formula; symmetry; functional; result
Hf-Ir-Pt compound Hf5Ir2Pt9; C2/m; r²SCAN; V/N 16.3 Å³ per atom
YCuSe2 (yttrium copper selenide); P3m1; r²SCAN; E_form -1.42 eV per atom